{"formula": "atomic I adsorbate on the Al termination of Al3Ta(110) after preadsorption of C to an areal density of 9.3 atoms/nm²", "case": "1.4 nm² cell", "xc": "rev-vdW-DF2", "remark": "the surface itself rearranges; the layer has a lower arrangement that the search missed; the search may have missed a lower arrangement of the layer; may include a further rebuilding of the surface", "shortest bond from adsorbate I to surface Al [Å]": 2.71}